Calculated properties

HISS predicts that O vacancy decorated with 2 H atoms near the amorphous Al₂O₃/amorphous InGaZnO₄ interface (distance from interface 2 into the amorphous Al₂O₃: 0.4 Å) (remark: one site in one model; one charge is only metastable; the same calculation in HSE06 missed its lab check) has a transition level above valence band of amorphous InGaZnO4 (+2/+1) of 6.19 eV and a transition level above valence band of amorphous InGaZnO4 (+2/0) of 4.37 eV.

HSE predicts that N on O's site with added H near the interface of amorphous SiO₂ on amorphous InGaZnO₄ (model 2) (distance from interface 1 into the amorphous InGaZnO₄: 1.5 Å) (remark: one site in one model; the passivant doesn't stay bonded at the defect; a nearby site is lower; a lower state of another sort isn't counted; includes a wider rearrangement of the stack; an unsure charge correction; its depth differs with its charge; this method missed its lab check) has a transition level above valence band of amorphous InGaZnO4 (+4/0) of 1.48 eV.

HISS gives interstitial H atom in the vicinity of the a-HfO₂/a-InGaZnO₄ interface (depth of 1.9 Å in amorphous InGaZnO₄ from interface 1, 1 O neighbor(s) in charge state +1, 1 O neighbor(s) in charge state -1) (remark: one site in one model; one charge is only metastable; the glass itself may hold the carrier; the H stays a proton, with its electrons on the stack's own atoms; its depth differs with its charge; the same calculation in HSE06 missed its lab check) a transition level above valence band of amorphous InGaZnO4 (+1/-1) of 4.05 eV.